Fr3Ag2F9 (space group P-3m1); r2SCAN; net moment: 0.00 μB per atom
YPt3O6 (space group Cmmm); r2SCAN; permittivity at 633 nm (ε1): 9.0; permittivity at 633 nm (ε2): 6.5
Cr2Al (space group I4/mmm); r2SCAN; energy of formation: -0.15 eV per atom [experimental value: formation enthalpy = -32.7 kJ/mol (C11)]
KPaTeO6 (space group No. 163); r2SCAN; energy above hull: 79 meV/atom; cohesive energy: 5.22 eV/atom; density: 5.26 g/cm³; formation energy with spin-orbit coupling: -2.272 eV/atom
Cs4AuI2Br (space group No. 10); r2SCAN+rVV10; nearest neighbours (Cs–Au): 3.62 Å; nearest neighbours (Cs–Br): 3.62 Å; nearest neighbours (Cs–I): 3.80 Å
K4Nb8SiO18(PO4)4 (space group No. 115); r2SCAN; distance to the next valence band: 0.05 eV
Y6As2Te3S (space group No. 12); r2SCAN+rVV10 (remark: metallic, and in good metals electrons carry most of the heat); bulk over shear modulus: 1.61; longitudinal sound speed: 4.90 km/s; transverse sound speed: 2.86 km/s; mean sound speed: 3.17 km/s; Debye temperature: 318 K; minimum lattice thermal conductivity: 0.67 W/(m K)
Sc4NiRh2Ga (space group R-3m); r2SCAN; colour CIELAB (L*): 64; colour CIELAB (a*): 7; colour CIELAB (b*): 0.00; colour CIELAB (C*): 7
Cr2FeIr3 (space group Cmmm); r2SCAN; resistivity times mean free path along worst axis: 18.7 ×10⁻¹⁶ Ω m²
YSnOSe2 (space group No. 129); r2SCAN+rVV10; states at the Fermi level per eV per atom of its element (Y 4d): 0.008; states at the Fermi level per eV per atom of its element (Sn 5s): 0.15; states at the Fermi level per eV per atom of its element (Sn 5p): 0.13; states at the Fermi level per eV per atom of its element (O 2p): 0.009; states at the Fermi level per eV per atom of its element (Se 4p): 0.13
Ba3Ge4 (barium germanide) (space group No. 65); r2SCAN; mean Bader basin volume (Ba): 30.2 Å³; mean Bader basin volume (Ge): 32.6 Å³
La-Cu-Ga compound LaCu2Ga (space group No. 166); r2SCAN; energy of formation: -0.35 eV per atom
C7H14Cl2O3 (space group No. 31); r2SCAN+rVV10; energy above hull: 187 meV/atom; cohesive energy: 4.15 eV/atom; density: 1.45 g/cm³
MgVP2O7 (space group C2); HSE06; computed band gap: 4.22 eV
HfSnS2 (space group R-3m); r2SCAN; states at the Fermi level: 0.46 per eV per atom
Rb2TcCl4F2 (space group No. 12); r2SCAN+rVV10; quadrupole coupling size (Tc): 25.4 MHz; highest NQR line (Tc): 4.23 MHz; field gradient Vzz (Cl): 14.7 ×10²¹ V/m²; field gradient's asymmetry (Cl): 0.13; quadrupole coupling size (Cl): 29.1 MHz; highest NQR line (Cl): 14.6 MHz
Rb2MnSeS2 (space group No. 12); r2SCAN+rVV10; largest spin moment within a sphere: 2.59 μB
Cs2Bi2MnS5 (cesium bismuth manganese sulfide) (space group No. 62); r2SCAN+rVV10; sizes of spin moments (with spin-orbit coupling, Mn): 4.12 μB
Cs4Pm3BiS8 (cesium promethium bismuth sulfide) (space group No. 166); r2SCAN+rVV10; electron mass (in the ab plane): 0.55 m_e; electron mass (along c): 0.64 m_e
Ag2ZrTi2S6 (space group P-31m); r2SCAN; states at the Fermi level per eV per atom of its element (Ag 4d): 0.036; states at the Fermi level per eV per atom of its element (Zr 4d): 0.35; states at the Fermi level per eV per atom of its element (Ti 3d): 1.78; states at the Fermi level per eV per atom of its element (S 3p): 0.12
La-Au-Zn compound La2Au9Zn3 (space group No. 21); r2SCAN; field gradient Vzz (La): -2.38 ×10²¹ V/m²; field gradient's asymmetry (La): 0.03; quadrupole coupling size (La): 11.8 MHz; highest NQR line (La): 2.54 MHz
Mg5Ni6Si (magnesium nickel silicide) (space group No. 71); r2SCAN; width of hyperbolic range: 0.00 eV; mean interband ε2 from 800 to 2500 nm: 22
La2RhZn3Ge4 (lanthanum rhodium zinc germanide) (space group No. 115); r2SCAN; states at the Fermi level: 0.45 per eV per atom
Rb3Nd2SmO6 (space group C2/m); r2SCAN; nearest neighbours (Sm–O): 2.38 Å; nearest neighbours (Nd–O): 2.42 Å; nearest neighbours (Rb–O): 2.94 Å